First-principles data

We ran r2SCAN+D3(BJ) on a neutral Se-on-S antisite (site 3 of 3) in Hf3Zr2S3Se7 (space group P3m1) (45-atom cell) and found that its average outward breathing displacement of the defect's nearest neighbours is 0.045 Å and its maximum displacement of a host atom from its unrelaxed position is 0.051 Å.
We ran r2SCAN+rVV10 on Hf3WAl2C2 (space group P3m1) and found that its DOS near E_F (about ±0.4 eV) is 0.327 states/eV per atom.
When the (10-10) surface of hcp Hf (space group P63/mmc) (5.5 Å film) is calculated with rev-vdW-DF2 (remark: doubtful: it includes the strain energy of another functional's geometry), the surface energy σ is 2.11 J/m².
We ran PBEsol on Nb₅Te₄ (space group I4/m) and found that its unit cell dimension a is 10.27 Å, its lattice parameter c is 3.626 Å, its density is 8.466 g/cm^3, its mean nearest-neighbor separation is 2.776 Å and its shortest interatomic distance is 2.756 Å. When it is measured, a = 10.231, c = 3.719 Å (Ti5Te4 type).
We ran PET-OMat-S+D3(BJ) (machine-learned potential) on a neutral Sr vacancy (V(Sr)) (8-fold site) in Sr₃GaP₃ (space group Cmce) (relative to the pure elements, supercell of 28 atoms) and found that its E_form is 4.34 eV.
When double perovskite MgLa₂TiO₆(010) (film 8.4 angstroms in thickness) is calculated with PBEsol, the calculated direct gap E_g,dir is 3.112 eV.
We ran r2SCAN on the (001) facet of stishovite (SiO₂) (film 8.1 angstroms in thickness) and found that its electron affinity is 3.89 eV. In experiments on SiO2 (amorphous), the electron affinity is 0.9 eV (300 K, approximate).
We ran WC on Sn₂GeSi (space group R3m) and found that its DOS near E_F (about ±0.4 eV) is 0.208 states/eV per atom.
We ran PBEsol on the (010) surface of CoNiCu (space group Imm2) (5.3 Å film) and found that its DOS near E_F (about ±0.2 eV) is 1.285 states/eV per atom, its spin polarisation near the Fermi level is -74.09 % and its maximum spin magnetic moment on a single atom is 1.840 μB.
When NiP(010) (space group Pbca) (film 3.4 angstroms in thickness) is calculated with PBEsol, the surface energy σ is 0.89 J/m².
When the (100) surface of ZrSiSe (space group P4/nmm) (12.6 Å film) is calculated with MACE-MPA-0+D3(BJ) (machine-learned potential), the surface energy σ is 1.86 J/m².
We ran r2SCAN on N substituting for C (site 4 of 5) in SiC (space group P3m1) (1 in 20) (remark: doubtful) and found that its substitution energy is -0.02 eV.
We ran r2SCAN+D3(BJ) on Ba₂Ag₂PBi(112̄0) (space group P6̄m2) (film 7.1 angstroms in thickness) (remark: doubtful: it includes the strain energy of another functional's geometry) and found that its surface energy σ is 0.86 J/m².
We ran WC on a neutral N vacancy (V(N)) (site 4 of 4) in Ti₃Nb₂CN₄ (space group Cm) (relative to the pure elements, supercell of 30 atoms) (remark: doubtful: it includes the strain energy of another functional's geometry) and found that its E_form is 2.96 eV.
We ran PBE+D3 on substitutional P on the O site (P(O)) in AlOCl (space group Pmmn) (sublattice concentration 1/8) and found that its net magnetic moment of the simulation cell (spin only) is 1 μB and its maximum spin magnetic moment on a single atom is 0.583 μB.
When substitutional Sb on the Si site (Sb(Si)) in Co₃NiSi₈ (space group Pm3̄m) (sublattice concentration 1/16) is calculated with LDA, the substitution energy is 1.80 eV.
When substitutional Sc on the Zr site (Sc(Zr)) (next to 6 Ge and 4 Si) in ZrTiSi₂Ge₂ (space group P2) (sublattice concentration 1/4) is calculated with PW91, the DOS near E_F (about ±0.4 eV) is 0.385 states/eV per atom.
When KNa₃Ga₆ (space group I4mm) is calculated with PET-MAD-S 1.6 (machine-learned potential) (remark: doubtful: the cell and its end members may not have kept one structure), the mixing energy relative to K₂Ga₃ and Na₂Ga₃ in the I4/mmm structure is 9.415 meV/atom.
We ran PBE on substitutional Pt on the Pd site (Pt(Pd)) (11-fold site) in Pd₅CdSe (space group P4/mmm) (20% Pt substitution) and found that its DOS near E_F (about ±0.4 eV) is 0.375 states/eV per atom.
We ran PBE on a 2D slab of Al₄Ga₂Te₃Se₃ (remark: doubtful) and found that its electron affinity is 3.63 eV.
We ran r2SCAN on TiTaCN(112̄0) (space group R3m) (film 4.6 angstroms in thickness) and found that its DOS near E_F (about ±0.2 eV) is 0.447 states/eV per atom.
We ran LDA on the (10-10) surface of CaGa2 (space group P63/mmc) (3.9 Å film) and found that its DOS near E_F (about ±0.2 eV) is 0.761 states/eV per atom.
We ran PBEsol on Au₆Ag(001) (space group C2/m) (film 19.1 angstroms in thickness) and found that its calculated energy band gap is 0.00 eV.
We ran LDA on HfZrSi2 (space group Pmc21) (remark: doubtful: it includes the strain energy of another functional's geometry) and found that its E_form is -0.96 eV atom⁻¹.